crystal	system	functional	remark	energy relative to the separated atoms at R = 0.6 Å [eV]	energy relative to the separated atoms at R = 0.7 Å [eV]	energy relative to the separated atoms at R = 0.8 Å [eV]	energy relative to the separated atoms at R = 0.9 Å [eV]	energy relative to the separated atoms at R = 1 Å [eV]	energy relative to the separated atoms at R = 1.1 Å [eV]
Ti–As pair (neutral atoms, isolated)	lowest state found, referenced to the free atoms	scalar-relativistic PBE0	not checked against measurements	685.9	414.1	263.1	169.0	107.9	68.44